Calculations on ReIr₃ in P6₃/mmc, hexagonal with r²SCAN yield a reflection dip wavelength λ_dip of 690 nm and a reflectance at the dip minimum of 56 %.

Calculations on Y₃Te₂S in C2/m, monoclinic with r2SCAN+rVV10 yield a reflection dip wavelength λ_dip of 410 nm and a reflectance at the dip minimum of 18 %.

Calculations on NbMn2Pt in P4/mmm with r²SCAN yield a reflection dip wavelength λ_dip of 400 nm and a reflectance at the dip minimum of 53 %.

Calculations on Sc₄Ru₇Si₆ in Im3̄m, cubic with r²SCAN yield a reflection dip wavelength λ_dip of 390 nm and a reflectance at the dip minimum of 48 %.

With r²SCAN, we obtain for CaAuZnGe₂ in I4̄m2, tetragonal a reflection dip wavelength λ_dip of 630 nm and a reflectance at the dip minimum of 44 %.

Calculations on VCrB in Cmcm, orthorhombic with r²SCAN yield a reflection dip wavelength λ_dip of 400 nm and a reflectance at the dip minimum of 54 %.

Calculations on ordered Mg₀.₅Zn₀.₅Ni in Fm3̄m, cubic with r²SCAN yield a reflection dip wavelength λ_dip of 420 nm and a reflectance at the dip minimum of 34 %.

With r²SCAN, we obtain for YNiSn in P6̄2m, hexagonal a reflection dip wavelength λ_dip of 500 nm and a reflectance at the dip minimum of 43 %.

With r²SCAN, we obtain for HfBe₅ in P6/mmm, hexagonal a reflection dip wavelength λ_dip of 440 nm and a reflectance at the dip minimum of 46 %.

Calculations on Y₄RuIr₃ in I4/mmm, tetragonal with r²SCAN yield a reflection dip wavelength λ_dip of 430 nm and a reflectance at the dip minimum of 32 %.

With r²SCAN, we obtain for Sr₂MgGa₂ in C2/m, monoclinic a reflection dip wavelength λ_dip of 500 nm and a reflectance at the dip minimum of 51 %.

Calculations on Ra₂ScReO₆ in Fm3̄m, cubic with r²SCAN yield a reflection dip wavelength λ_dip of 710 nm and a reflectance at the dip minimum of 3 %.

With r²SCAN, we obtain for ordered Mg₀.₅Zn₁.₅Zr in P4/mmm, tetragonal a reflection dip wavelength λ_dip of 560 nm and a reflectance at the dip minimum of 49 %.

Calculations on CoNi in C2/m, monoclinic with r²SCAN yield a reflection dip wavelength λ_dip of 540 nm and a reflectance at the dip minimum of 60 %.

With r²SCAN, we obtain for ZrPd8Al2 in Immm a reflection dip wavelength λ_dip of 540 nm and a reflectance at the dip minimum of 51 %.

With r²SCAN, we obtain for Na₂PdP in Cmcm, orthorhombic a reflection dip wavelength λ_dip of 510 nm and a reflectance at the dip minimum of 23 %.

Calculations on ScZr₃C₂ in P3̄m1, trigonal with r²SCAN yield a reflection dip wavelength λ_dip of 520 nm and a reflectance at the dip minimum of 28 %.

With r²SCAN, we obtain for Y₃S₄ in C2/m, monoclinic a reflection dip wavelength λ_dip of 650 nm and a reflectance at the dip minimum of 7 %.

With r²SCAN, we obtain for CoPdSb in P4/nmm, tetragonal a reflection dip wavelength λ_dip of 470 nm and a reflectance at the dip minimum of 42 %.

With r²SCAN, we obtain for Y₂Al in P6₃/mmc, hexagonal a reflection dip wavelength λ_dip of 490 nm and a reflectance at the dip minimum of 41 %.

With r2SCAN+rVV10, we obtain for La₃CoBi in Pm3̄m, cubic a reflection dip wavelength λ_dip of 650 nm and a reflectance at the dip minimum of 40 %.

Calculations on Sr₄PdPt in I4₁/amd, tetragonal with r²SCAN yield a reflection dip wavelength λ_dip of 390 nm and a reflectance at the dip minimum of 19 %.

With r²SCAN, we obtain for Ir₂InB₂ in I4/mmm, tetragonal a reflection dip wavelength λ_dip of 690 nm and a reflectance at the dip minimum of 42 %.

With r²SCAN, we obtain for CaHg₃ in P6₃/mmc, hexagonal a reflection dip wavelength λ_dip of 660 nm and a reflectance at the dip minimum of 60 %.

With r²SCAN, we obtain for DyGa₂ in P6/mmm, hexagonal a reflection dip wavelength λ_dip of 440 nm and a reflectance at the dip minimum of 43 %.

With r²SCAN, we obtain for Mg₅AuGa₄ in P4/mmm, tetragonal a reflection dip wavelength λ_dip of 480 nm and a reflectance at the dip minimum of 61 %.

With r²SCAN, we obtain for PtZn₂Al₆ in Immm, orthorhombic a reflection dip wavelength λ_dip of 680 nm and a reflectance at the dip minimum of 35 %.

With r²SCAN, we obtain for LaYCu₂ in Amm2, orthorhombic a reflection dip wavelength λ_dip of 400 nm and a reflectance at the dip minimum of 38 %.

With r²SCAN, we obtain for LaPdGe in I41md a reflection dip wavelength λ_dip of 520 nm and a reflectance at the dip minimum of 37 %.

Calculations on ZnAl₄ in R3̄m, rhombohedral with r²SCAN yield a reflection dip wavelength λ_dip of 670 nm and a reflectance at the dip minimum of 84 %.

Calculations on Ti₆Sn₂Si in P6̄2m, hexagonal with r²SCAN yield a reflection dip wavelength λ_dip of 600 nm and a reflectance at the dip minimum of 43 %.

Calculations on Ti₃C₂Sb in P6₃/mmc, hexagonal with r²SCAN yield a reflection dip wavelength λ_dip of 530 nm and a reflectance at the dip minimum of 40 %.